DFT results

According to HSE06 hybrid DFT, bismuth at the titanium position in Ni3Sn-type Ti₃In (sublattice concentration 1/18) (remark: doubtful: the average over energy may be far from the value at the Fermi level itself, and can even change the other way) has a density of states within about 0.4 eV of the Fermi level of 0.706 states/eV per atom.
According to HSE03, a neutral Ge vacancy (site 3 of 3) in Ge5Si2C [Cmm2] (32-atom cell) has a density of states within about 0.4 eV of the Fermi level of 0.200 states/eV per atom.